Relaxed structures from a DFT study of Al(CH3)3 adsorbed on Al/Ni-terminated NiAl(110) precovered with 3.2 PF3 per nm²

They can include metastable forms and reference structures, such as a clean host or a free molecule. Learned potentials proposed many of the starting structures, and made any amorphous part.

A slab (Al33C3F9H9Ni32P3), relaxed in rev-vdW-DF2 with the first 32 atoms held:
89
Lattice="9.9787 0 0 -3.3262 9.408 0 0 0 25" pbc="T T F"
Ni 0 0 6
Al 2.495 0 6
Ni 4.989 0 6
Al 7.484 0 6
Al -0.832 2.352 6
Ni 1.663 2.352 6
Al 4.158 2.352 6
Ni 6.652 2.352 6
Ni -1.663 4.704 6
Al 0.832 4.704 6
Ni 3.326 4.704 6
Al 5.821 4.704 6
Al -2.495 7.056 6
Ni 0 7.056 6
Al 2.495 7.056 6
Ni 4.989 7.056 6
Al 0.832 1.176 8.037
Ni 3.326 1.176 8.037
Al 5.821 1.176 8.037
Ni 8.316 1.176 8.037
Ni 0 3.528 8.037
Al 2.495 3.528 8.037
Ni 4.989 3.528 8.037
Al 7.484 3.528 8.037
Al -0.832 5.88 8.037
Ni 1.663 5.88 8.037
Al 4.158 5.88 8.037
Ni 6.653 5.88 8.037
Ni -1.663 8.232 8.037
Al 0.832 8.232 8.037
Ni 3.326 8.232 8.037
Al 5.821 8.232 8.037
Ni 1.657 2.348 9.999
Al 4.175 2.382 10.049
Ni -1.661 4.727 10.043
Ni 5.011 7.06 10.017
Ni 1.657 9.402 9.997
Al 7.499 0.021 10.062
Ni 9.966 0 10.104
Al 9.12 2.333 10.062
Ni 6.65 2.353 10.102
Al 0.85 4.722 10.074
Ni 3.329 4.7 10.122
Al 5.811 4.686 10.079
Ni 0.003 7.036 10.103
Al 2.49 7.021 10.058
Al -2.462 7.098 10.082
Al -0.861 9.368 10.065
Ni 3.329 1.185 11.891
Ni -0.022 3.514 11.933
Ni 3.327 8.212 11.922
Ni 6.694 5.932 11.976
Al 5.806 1.11 12.06
Al 0.85 1.209 12.079
Al 2.423 3.497 12.085
Al 7.474 3.578 12.093
Al 4.239 5.898 12.091
Al 5.8 8.21 12.123
Al 0.857 8.259 12.051
Ni 8.312 1.177 12.24
Ni 4.952 3.482 12.244
Al -0.817 5.837 12.171
Ni 1.698 5.899 12.253
Ni -1.625 8.253 12.302
Al 7.481 6.903 14.227
H -0.191 9.277 14.242
P 8.25 1.289 14.308
P 4.674 3.15 14.278
P 1.993 6.145 14.297
C -1.181 8.797 14.278
H -0.729 4.774 14.6
H 1.456 0.147 14.665
F 3.49 6.205 14.849
F 5.065 1.75 14.934
F 3.203 3.174 14.896
F 7.709 2.613 15.003
F 1.488 7.46 15.04
C -1.397 5.481 15.105
H -1.019 8.061 15.097
F 7.365 0.289 15.156
F -0.409 1.194 15.188
H 5.219 7.848 15.303
F 5.342 4.067 15.38
F 1.481 5.119 15.382
H 7.777 4.877 15.551
C 6.173 7.418 15.614
H -0.836 5.94 15.936
H 5.94 6.492 16.162
H 6.646 8.117 16.323

A slab (Al33C3F9H9Ni32P3), relaxed in rev-vdW-DF2 with the first 32 atoms held:
89
Lattice="9.9787 0 0 -3.3262 9.408 0 0 0 25" pbc="T T F"
Ni 0 0 6
Al 2.495 0 6
Ni 4.989 0 6
Al 7.484 0 6
Al -0.832 2.352 6
Ni 1.663 2.352 6
Al 4.158 2.352 6
Ni 6.652 2.352 6
Ni -1.663 4.704 6
Al 0.832 4.704 6
Ni 3.326 4.704 6
Al 5.821 4.704 6
Al -2.495 7.056 6
Ni 0 7.056 6
Al 2.495 7.056 6
Ni 4.989 7.056 6
Al 0.832 1.176 8.037
Ni 3.326 1.176 8.037
Al 5.821 1.176 8.037
Ni 8.316 1.176 8.037
Ni 0 3.528 8.037
Al 2.495 3.528 8.037
Ni 4.989 3.528 8.037
Al 7.484 3.528 8.037
Al -0.832 5.88 8.037
Ni 1.663 5.88 8.037
Al 4.158 5.88 8.037
Ni 6.653 5.88 8.037
Ni -1.663 8.232 8.037
Al 0.832 8.232 8.037
Ni 3.326 8.232 8.037
Al 5.821 8.232 8.037
Ni 4.996 0.01 10.042
Ni 1.663 2.347 9.979
Al 0.833 4.705 10.004
Ni 3.345 4.707 10.045
Ni 5.008 7.065 10.034
Ni 6.644 2.345 10.094
Al 9.106 2.327 10.051
Al 4.178 2.385 10.057
Ni -1.669 4.74 10.059
Al 5.813 4.695 10.089
Ni -0.026 7.027 10.067
Al -2.475 7.094 10.102
Al 2.522 7.088 10.065
Al -0.862 9.375 10.056
Al 4.145 9.407 10.139
Ni 6.615 9.39 10.096
Ni 3.325 1.197 11.894
Ni -0.007 3.549 11.882
Ni 1.651 5.861 11.895
Al 0.856 1.226 12.016
Ni 6.661 5.957 12.004
Al 0.784 8.225 12.015
Al 5.808 1.159 12.106
Al 2.421 3.539 12.073
Al 7.457 3.593 12.086
Al 4.167 5.878 12.079
Al 5.76 8.221 12.134
Ni 8.352 1.231 12.279
Ni 4.932 3.5 12.268
Al -0.791 5.826 12.331
Ni 3.236 8.206 12.318
Ni -1.682 8.298 12.292
H 2.867 0.151 14.167
Al -2.375 6.879 14.178
P 8.679 1.542 14.307
P 4.61 3.321 14.314
H 0.112 5.109 14.306
P 2.865 7.868 14.33
C -1.309 8.871 14.294
C -0.834 5.544 14.666
H 1.219 0.047 14.768
F -0.047 2.396 14.807
F 1.376 7.552 14.825
F 3.188 3.68 14.943
F 4.742 1.905 15.029
H -1.447 4.697 15.014
F 3.531 6.638 15.087
H -0.912 8.185 15.069
F 7.609 2.281 15.222
F 8.956 0.323 15.287
F 5.476 4.138 15.353
F 3.14 8.956 15.448
H -0.533 6.134 15.549
C 6.67 6.955 15.91
H 5.628 7.282 15.882
H 6.696 5.958 16.372
H 7.22 7.644 16.571

A slab (Al33C3F9H9Ni32P3), relaxed in rev-vdW-DF2 with the first 32 atoms held:
89
Lattice="9.9787 0 0 -3.3262 9.408 0 0 0 25" pbc="T T F"
Ni 0 0 6
Al 2.495 0 6
Ni 4.989 0 6
Al 7.484 0 6
Al -0.832 2.352 6
Ni 1.663 2.352 6
Al 4.158 2.352 6
Ni 6.652 2.352 6
Ni -1.663 4.704 6
Al 0.832 4.704 6
Ni 3.326 4.704 6
Al 5.821 4.704 6
Al -2.495 7.056 6
Ni 0 7.056 6
Al 2.495 7.056 6
Ni 4.989 7.056 6
Al 0.832 1.176 8.037
Ni 3.326 1.176 8.037
Al 5.821 1.176 8.037
Ni 8.316 1.176 8.037
Ni 0 3.528 8.037
Al 2.495 3.528 8.037
Ni 4.989 3.528 8.037
Al 7.484 3.528 8.037
Al -0.832 5.88 8.037
Ni 1.663 5.88 8.037
Al 4.158 5.88 8.037
Ni 6.653 5.88 8.037
Ni -1.663 8.232 8.037
Al 0.832 8.232 8.037
Ni 3.326 8.232 8.037
Al 5.821 8.232 8.037
Al 2.496 0.002 10.033
Al 4.157 2.35 10.033
Ni 6.66 2.345 10.049
Ni 1.647 2.36 10.017
Ni 1.671 9.394 10.026
Al 7.498 0.019 10.082
Ni 9.97 0.01 10.052
Al 9.133 2.332 10.084
Al 0.847 4.725 10.081
Ni 3.316 4.708 10.059
Al 5.832 4.719 10.084
Ni 8.311 4.709 10.05
Al 2.482 7.034 10.088
Al 7.476 7.044 10.078
Ni 0.013 7.053 10.053
Ni 4.993 7.052 10.05
Ni 0.004 3.531 11.944
Ni 3.33 8.232 11.95
Ni -1.633 8.263 11.947
Ni 3.33 1.167 11.964
Ni 4.974 3.499 11.955
Al 0.872 1.179 12.14
Al 5.784 1.172 12.117
Al 2.511 3.473 12.125
Al 7.481 3.522 12.09
Al -0.825 5.886 12.084
Al 4.16 5.872 12.1
Al 5.832 8.233 12.085
Al 0.831 8.257 12.162
Ni 8.318 1.175 12.268
Ni 1.673 5.864 12.27
Ni 6.666 5.885 12.263
P 8.286 1.143 14.339
P 1.627 5.706 14.349
P 6.689 5.891 14.347
H 1.43 8.945 14.809
H 3.423 0.724 14.872
F 2.035 4.338 15.045
F 6.952 1.613 15.127
F 7.334 4.672 15.134
F 0.261 5.91 15.128
F 5.323 5.939 15.145
F 7.421 7.047 15.137
F 5.145 9.194 15.137
F -0.687 2.011 15.197
F 2.515 6.651 15.25
C 4.064 0.071 15.488
H 0.097 8.712 15.954
H 4.506 3.47 16.094
Al 5.144 1.08 16.806
C 4.76 2.989 17.052
H 5.597 3.546 17.5
H 3.41 8.562 17.49
H 3.887 3.133 17.711
C 6.379 0.083 17.962
H 7.26 0.68 18.244
H 2.558 9.198 18.904

A slab (Al33C3F9H9Ni32P3), relaxed in rev-vdW-DF2 with the first 32 atoms held:
89
Lattice="9.9787 0 0 -3.3262 9.408 0 0 0 25" pbc="T T F"
Ni 0 0 6
Al 2.495 0 6
Ni 4.989 0 6
Al 7.484 0 6
Al -0.832 2.352 6
Ni 1.663 2.352 6
Al 4.158 2.352 6
Ni 6.652 2.352 6
Ni -1.663 4.704 6
Al 0.832 4.704 6
Ni 3.326 4.704 6
Al 5.821 4.704 6
Al -2.495 7.056 6
Ni 0 7.056 6
Al 2.495 7.056 6
Ni 4.989 7.056 6
Al 0.832 1.176 8.037
Ni 3.326 1.176 8.037
Al 5.821 1.176 8.037
Ni 8.316 1.176 8.037
Ni 0 3.528 8.037
Al 2.495 3.528 8.037
Ni 4.989 3.528 8.037
Al 7.484 3.528 8.037
Al -0.832 5.88 8.037
Ni 1.663 5.88 8.037
Al 4.158 5.88 8.037
Ni 6.653 5.88 8.037
Ni -1.663 8.232 8.037
Al 0.832 8.232 8.037
Ni 3.326 8.232 8.037
Al 5.821 8.232 8.037
Ni 0.005 0.016 10.007
Al 2.505 0.01 10.023
Al 4.156 2.333 10.025
Ni 6.654 2.334 10.007
Ni 0.01 7.05 10.002
Al -0.809 2.378 10.068
Ni 1.678 2.388 10.131
Ni -1.659 4.705 10.114
Al 0.815 4.674 10.092
Ni 3.297 4.658 10.082
Al 5.831 4.726 10.06
Al 7.477 7.036 10.059
Al 2.521 7.065 10.069
Ni 5.002 7.064 10.104
Ni 1.682 9.388 10.056
Al 4.145 9.385 10.069
Ni 8.312 1.191 11.931
Ni 4.964 3.49 11.916
Ni 1.684 5.87 11.937
Ni -1.642 8.242 11.922
Ni 3.371 1.179 11.979
Al 0.869 1.138 12.107
Al 5.812 1.179 12.137
Al 7.4 3.503 12.062
Al 4.167 5.834 12.062
Al -0.764 5.917 12.09
Al 0.804 8.23 12.102
Al 5.854 8.308 12.072
Ni -0.05 3.501 12.245
Ni 6.672 5.92 12.219
Ni 3.349 8.214 12.231
Al 2.512 3.499 12.497
P -0.469 3.296 14.272
P 6.845 6.252 14.267
P 3.258 8.087 14.301
Al 3.613 1.71 14.403
H 2.211 4.676 14.497
C 2.884 3.812 14.606
F 7.988 3.431 14.758
H 3.879 4.231 14.803
H 1.422 0.238 14.867
F 6.374 7.645 14.883
H 6.245 1.816 14.957
F -0.192 1.944 15.047
F -1.708 6.255 14.97
F 3.705 6.754 15.048
F 1.858 8.209 15.047
F 4.065 9.085 15.219
C 2.376 0.478 15.349
F 6.111 5.335 15.326
F 0.12 4.261 15.384
C 5.279 1.948 15.459
H 2.507 3.338 15.534
H -0.408 8.936 15.48
H 5.305 2.952 15.91
H 5.243 1.215 16.282
H 2.161 0.878 16.357

A slab (Al33C3F9H9Ni32P3), relaxed in rev-vdW-DF2 with the first 32 atoms held:
89
Lattice="9.9787 0 0 -3.3262 9.408 0 0 0 25" pbc="T T F"
Ni 0 0 6
Al 2.495 0 6
Ni 4.989 0 6
Al 7.484 0 6
Al -0.832 2.352 6
Ni 1.663 2.352 6
Al 4.158 2.352 6
Ni 6.652 2.352 6
Ni -1.663 4.704 6
Al 0.832 4.704 6
Ni 3.326 4.704 6
Al 5.821 4.704 6
Al -2.495 7.056 6
Ni 0 7.056 6
Al 2.495 7.056 6
Ni 4.989 7.056 6
Al 0.832 1.176 8.037
Ni 3.326 1.176 8.037
Al 5.821 1.176 8.037
Ni 8.316 1.176 8.037
Ni 0 3.528 8.037
Al 2.495 3.528 8.037
Ni 4.989 3.528 8.037
Al 7.484 3.528 8.037
Al -0.832 5.88 8.037
Ni 1.663 5.88 8.037
Al 4.158 5.88 8.037
Ni 6.653 5.88 8.037
Ni -1.663 8.232 8.037
Al 0.832 8.232 8.037
Ni 3.326 8.232 8.037
Al 5.821 8.232 8.037
Ni 6.665 2.343 10.014
Al 4.16 2.357 10.034
Ni 3.313 4.711 10.025
Al 5.819 4.705 10.035
Ni -3.322 9.401 10.048
Al -0.815 2.372 10.076
Ni 1.658 2.365 10.059
Ni -1.656 4.695 10.057
Al 0.817 4.686 10.086
Al -2.486 7.069 10.086
Ni -0.009 7.056 10.051
Al 2.506 7.075 10.082
Ni 4.977 7.059 10.055
Al -0.84 9.395 10.078
Ni 1.677 9.405 10.058
Al 4.145 9.388 10.08
Ni 3.349 1.214 11.946
Ni 8.321 1.18 11.94
Ni 4.984 3.532 11.97
Ni 1.662 5.884 11.952
Ni 6.631 5.854 11.962
Al 0.839 1.173 12.079
Al 5.815 1.222 12.134
Al 7.43 3.524 12.119
Al 4.165 5.842 12.135
Al -0.838 5.872 12.1
Al 0.829 8.238 12.082
Al 5.817 8.223 12.093
Al 2.525 3.54 12.159
Ni -0.01 3.521 12.257
Ni -1.658 8.238 12.264
Ni 3.323 8.239 12.253
P -0.147 3.393 14.33
P 3.284 8.242 14.333
P -1.643 8.257 14.349
H 3.574 2.445 14.967
F 8.394 3.352 15.014
F 0.443 2.138 15.099
H 3.272 4.203 15.118
F 3.725 6.949 15.138
F -1.041 7.023 15.14
F 6.969 8.362 15.142
F 1.917 8.483 15.105
F 4.148 9.288 15.146
F -0.871 9.388 15.136
F 0.468 4.512 15.257
H 6.368 5.536 15.314
C 3.585 3.299 15.666
H 2.819 3.086 16.431
C 6.269 5.243 16.375
Al 5.364 3.505 16.488
H 7.274 5.253 16.82
H 5.676 6.039 16.855
H 7.2 1.827 17.195
H 5.602 1.05 17.321
C 6.146 1.995 17.47
H 6.141 2.207 18.553

A slab (Al32F9Ni32P3), relaxed in rev-vdW-DF2 with the first 32 atoms held:
76
Lattice="9.9787 0 0 -3.3262 9.408 0 0 0 25" pbc="T T F"
Ni 0 0 6
Al 2.495 0 6
Ni 4.989 0 6
Al 7.484 0 6
Al -0.832 2.352 6
Ni 1.663 2.352 6
Al 4.158 2.352 6
Ni 6.652 2.352 6
Ni -1.663 4.704 6
Al 0.832 4.704 6
Ni 3.326 4.704 6
Al 5.821 4.704 6
Al -2.495 7.056 6
Ni 0 7.056 6
Al 2.495 7.056 6
Ni 4.989 7.056 6
Al 0.832 1.176 8.037
Ni 3.326 1.176 8.037
Al 5.821 1.176 8.037
Ni 8.316 1.176 8.037
Ni 0 3.528 8.037
Al 2.495 3.528 8.037
Ni 4.989 3.528 8.037
Al 7.484 3.528 8.037
Al -0.832 5.88 8.037
Ni 1.663 5.88 8.037
Al 4.158 5.88 8.037
Ni 6.653 5.88 8.037
Ni -1.663 8.232 8.037
Al 0.832 8.232 8.037
Ni 3.326 8.232 8.037
Al 5.821 8.232 8.037
Al 2.5 0.007 10.033
Ni 9.971 0.002 10.007
Al 4.154 2.347 10.036
Ni 6.659 2.349 10.017
Ni 3.322 4.709 10.016
Ni 0.004 7.049 10.007
Al -0.816 2.376 10.078
Ni 1.647 2.364 10.073
Ni -1.663 4.704 10.109
Al 0.819 4.681 10.081
Al 5.835 4.723 10.079
Al 7.468 7.034 10.071
Al 2.512 7.078 10.077
Ni 4.989 7.056 10.11
Ni 1.681 9.397 10.073
Al 4.14 9.389 10.081
Ni 8.317 1.186 11.946
Ni 1.672 5.884 11.945
Ni -1.654 8.244 11.944
Ni 3.329 1.179 11.962
Ni 4.973 3.504 11.958
Al 0.849 1.129 12.115
Al 5.81 1.21 12.136
Al 2.531 3.528 12.133
Al 7.444 3.494 12.107
Al 4.139 5.83 12.105
Al -0.784 5.915 12.094
Al 0.781 8.233 12.115
Al 5.838 8.289 12.094
Ni 0.004 3.514 12.245
Ni 6.662 5.895 12.233
Ni 3.312 8.229 12.244
P 0.04 3.346 14.323
P 6.783 6.065 14.304
P 3.14 8.196 14.322
F 0.779 2.117 15.008
F -1.777 6.028 15.021
F 6.274 7.388 15.025
F 1.733 8.481 15.006
F 8.659 3.207 15.128
F 3.46 6.863 15.12
F 0.695 4.477 15.211
F 6.055 5.029 15.247
F 3.988 9.186 15.216
